Computed values

Task: estimate the PBE result for SiGe (space group P-6m2) (+0.8% biaxial strain in the (0001) plane).
Answer: strain-induced change in total energy 1.654 meV per atom and direction-averaged in-plane stress σ<sub>ip</sub> (positive for tension) 1.479 GPa

Task: estimate the LDA (VWN) result for Ti<sub>5</sub>ZrN<sub>6</sub> (space group #12).
Answer: DOS within ~0.4 eV of E<sub>F</sub> 0.429 states/eV per atom

Q: What does PBEsol give for AlSc<sub>4</sub>N<sub>5</sub> (space group #166) ((0001) plane strained biaxially by +2.4%)?
A: The a-axis lattice constant is 3.183 Å, the unit-cell parameter c is 37.52 Å, the density is 4.190 g/cc, the mean NN distance is 2.214 Å, the minimum first-shell distance around Sc is 2.237 Å and the largest Sc–ligand distance in the first coordination shell is 2.244 Å.

Q: What does PBE give for VCaS<sub>3</sub> (space group #99) (ferromagnetic (100) planes stacked antiferromagnetically)?
A: The mean atomic volume is 22 A^3/atom.

Task: estimate the PET-MAD-S 1.6+D3(BJ) (machine-learned potential) result for InSc<sub>5</sub>N<sub>6</sub> (space group #12) (remark: without LO-TO splitting).
Answer: highest-frequency Γ mode without LO–TO splitting 664 cm⁻¹

Q: What does PBEsol give for TaNbC2 (space group Cm) (+0.5% uniaxial strain along [001])?
A: The a-axis lattice constant is 16.33 Å, the length of lattice vector b is 3.141 Å, the unit-cell parameter c is 5.469 Å, the density is 11.24 g/cc, the mean NN distance is 2.216 Å and the minimum first-shell distance around C is 2.210 Å.

Task: estimate the PBEsol result for CuSbS<sub>2</sub>O<sub>8</sub> (space group #6) ((001) plane strained biaxially by -1.6%).
Answer: a-axis lattice constant 4.680 Å, length of lattice vector b 6.543 Å, unit-cell parameter c 4.968 Å, density 4.159 g/cc, mean NN distance 1.579 Å and minimum first-shell distance around Cu 1.972 Å

Q: What does PBEsol give for NiPtIr<sub>2</sub>Si<sub>4</sub> (space group #6)?
A: The minimum first-shell distance around Si is 2.354 Å and the largest Si–ligand distance in the first coordination shell is 2.800 Å.